optB88-vdW predicts that the (010) surface of NbCuSn (Pnma) (3.9 Å film) (remark: doubtful: it includes the strain energy of another functional's geometry) has a γ_surf of 1.45 J/m^2.
DFT (PBEsol) gives the Ti-Rh compound TiRh7 (Fm-3m) an average DOS within approximately ±0.4 eV of the Fermi level of 0.980 states/eV per atom.